Within WC, HfPdAl in No. 216 is found to have a density of electronic states g(E) within roughly 0.2 eV on either side of the Fermi level of 1.791 states/eV per atom and a mean Fermi velocity ⟨v$_F$⟩ of 1.508 10⁵ m/s. InTaSb$_2$O in No. 12 (12 GPa) was studied in GGA-PBE (remark: doubtful), where its density of electronic states g(E) within roughly 0.2 eV on either side of the Fermi level equals 0.094 states/eV per atom. Within GGA-PBE, TiRuNiAl in No. 99 is found to have a density of electronic states g(E) within roughly 0.2 eV on either side of the Fermi level of 0.379 states/eV per atom and a mean Fermi velocity ⟨v$_F$⟩ of 3.861 10⁵ m/s. Within PW91, Ba$_2$AlAsSe$_6$ in No. 123 is found to have a density of electronic states g(E) within roughly 0.2 eV on either side of the Fermi level of 0.674 states/eV per atom.